- C9H9ClN2O2 (P-1): r2SCAN+rVV10 elastic shear modulus 6.0 GPa, E-modulus 15.9 GPa, Poisson's ratio ν 0.32, volumetric mass density 1.62 g/cc, K 14.0 GPa, Ranganathan–Ostoja-Starzewski anisotropy index 5.1
- Ga2GeSe (I-42d): DFT-r2SCAN elastic shear modulus 35.7 GPa, E-modulus 89.3 GPa, Poisson's ratio ν 0.25, volumetric mass density 5.09 g/cc, K 59.6 GPa, Ranganathan–Ostoja-Starzewski anisotropy index 0.49
- Sr2PbO4-type dicadmium stannate: DFT-r2SCAN elastic shear modulus 52.7 GPa, E-modulus 142 GPa, Poisson's ratio ν 0.35, volumetric mass density 7.62 g/cc, K 154 GPa, Ranganathan–Ostoja-Starzewski anisotropy index 0.98
- Sm2BiO2 (I4/mmm): DFT-r2SCAN elastic shear modulus 34.9 GPa, E-modulus 90.3 GPa, Poisson's ratio ν 0.29, volumetric mass density 8.37 g/cc, K 71.5 GPa, Ranganathan–Ostoja-Starzewski anisotropy index 0.65
- C10H10Cl6N2O2U (P-1): r2SCAN+rVV10 elastic shear modulus 4.5 GPa, E-modulus 12.2 GPa, Poisson's ratio ν 0.35, volumetric mass density 2.43 g/cc, K 12.9 GPa, Ranganathan–Ostoja-Starzewski anisotropy index 5.6
- Ba2Bi2S5 (C2/m): r2SCAN+rVV10 elastic shear modulus 18.8 GPa, E-modulus 50.3 GPa, Poisson's ratio ν 0.34, volumetric mass density 5.27 g/cc, K 51.8 GPa, Ranganathan–Ostoja-Starzewski anisotropy index 2.0
- NpPS4 (I41/acd): DFT-r2SCAN elastic shear modulus 20.0 GPa, E-modulus 51.2 GPa, Poisson's ratio ν 0.28, volumetric mass density 4.53 g/cc, K 38.4 GPa, Ranganathan–Ostoja-Starzewski anisotropy index 0.34
- Ba2LaGaSe5 (P-1): r2SCAN+rVV10 elastic shear modulus 19.4 GPa, E-modulus 49.3 GPa, Poisson's ratio ν 0.27, volumetric mass density 5.32 g/cc, K 35.8 GPa, Ranganathan–Ostoja-Starzewski anisotropy index 0.44
- YPt2Au (P4/mmm): DFT-r2SCAN elastic shear modulus 53.7 GPa, E-modulus 145 GPa, Poisson's ratio ν 0.35, volumetric mass density 15.8 g/cc, K 165 GPa, Ranganathan–Ostoja-Starzewski anisotropy index 0.32
- Y4In3Al (P4/mmm): DFT-r2SCAN elastic shear modulus 27.5 GPa, E-modulus 72.0 GPa, Poisson's ratio ν 0.31, volumetric mass density 5.87 g/cc, K 62.9 GPa, Ranganathan–Ostoja-Starzewski anisotropy index 4.5
- AsS2 (P-1): r2SCAN+rVV10 elastic shear modulus 11.2 GPa, E-modulus 27.1 GPa, Poisson's ratio ν 0.21, volumetric mass density 3.18 g/cc, K 13.4 GPa, Ranganathan–Ostoja-Starzewski anisotropy index 6.9
- ScTiIrCu (F-43m): DFT-r2SCAN elastic shear modulus 40.4 GPa, E-modulus 112 GPa, Poisson's ratio ν 0.38, volumetric mass density 9.26 g/cc, K 158 GPa, Ranganathan–Ostoja-Starzewski anisotropy index 0.83